BLYP gives tetragonal CdSn3Se4 [P4/mmm, tetragonal] a density of states within about 0.2 eV of the Fermi level of 0.083 states/eV per atom.

GGA-PBEsol predicts that tetragonal Ti2Nb2CN3(110) [P4mm, tetragonal] (6.5 Å thick) has a density of states within about 0.2 eV of the Fermi level of 0.455 states/eV per atom.

WC gives tetragonal CaRu2As2(100) [I4/mmm, tetragonal] (4.2 Å thick) a density of states within about 0.2 eV of the Fermi level of 1.072 states/eV per atom.

LDA gives tetragonal Sr2Pd4As3(100) [I-4m2, tetragonal] (4.3 Å thick) (remark: doubtful) a density of states within about 0.2 eV of the Fermi level of 0.735 states/eV per atom.